Calculated properties

| Formula | Space group | System | Method | Remark | Result |
|---|---|---|---|---|---|
| Ag3Cd2AsO6 | C2/m | +2.4% shear strain between [010] and [100] | r2SCAN | - | energy relative to the unstrained cell 0.999 meV/atom; shear stress 0.949 GPa |
| In2N4ScY | R3m, #160 | +3% biaxial (0001) strain at constant perpendicular cell length | PBEsol | doubtful: two programs disagree under PBEsol | energy relative to the unstrained cell 29.64 meV/atom |
| ferroelectric lithium tantalate | - | applied [0001]–[11-20] shear of +3.38% | r2SCAN | - | energy relative to the unstrained cell 3.631 meV/atom; shear stress 3.320 GPa |
| Al2N2NbV3 | P3m1, #156 | (11-20)-plane biaxial strain: -3% | r2SCAN | doubtful | energy relative to the unstrained cell 28.41 meV/atom |
| GaInPSb | R3m, #160 | under uniaxial strain of +3% in the [11-20] direction | r2SCAN | - | energy relative to the unstrained cell 5.457 meV/atom; uniaxial stress, positive in tension 2.093 GPa |
| ordered Cd0.25Hg0.75Te | I-42m, #121 | (100)-plane biaxial strain: +1% | r2SCAN | - | energy relative to the unstrained cell 0.736 meV/atom; mean in-plane stress, positive in tension 0.346 GPa |
| Al3Ir7 | C2/m, #12 | +2% biaxial (010) strain at constant perpendicular cell length | PET-OMat-S (machine-learned potential) | - | energy relative to the unstrained cell 18.55 meV/atom; mean in-plane stress, positive in tension 9.828 GPa |
| barium metaniobate | Pmma, #51 | (010)-plane biaxial strain: +1.6% | PBEsol | - | energy relative to the unstrained cell 6.096 meV/atom; mean in-plane stress, positive in tension 4.665 GPa |
| Be2Cd3SSe4 | I-4m2 | -3% biaxial strain in the (001) plane | r2SCAN | - | energy relative to the unstrained cell 10.65 meV/atom; mean in-plane stress, positive in tension -2.432 GPa |
| C4H3N3 | Pc | +4.5% uniaxial strain along [001] | r²SCAN+D3(BJ) | - | energy relative to the unstrained cell 2.834 meV/atom; uniaxial stress, positive in tension 1.757 GPa |
| AsCu3S4 | P-43m, #215 | +2% biaxial (111) strain at constant perpendicular cell length | PET-MAD-S 1.6 (machine-learned potential) | - | energy relative to the unstrained cell 8.248 meV/atom; mean in-plane stress, positive in tension 3.449 GPa |
| CdGa4Sb4Se | R3m, #160 | (0001)-plane biaxial strain: -0.8% | PBEsol | - | energy relative to the unstrained cell 1.458 meV/atom; mean in-plane stress, positive in tension -0.918 GPa |